First-principles data

formula & symmetry & functional & density [g/cm³] & mean distance to the nearest neighbour [Å] & lattice constant a [Å] & lattice constant b [Å] & lattice constant c [Å] & β of the conventional cell [°] \\
\hline
Co2 Ge3 Pt2 Si1 & No. 6 & PBE & 10.61 & 2.399 & 5.404 & 3.569 & 6.119 & 90.27 \\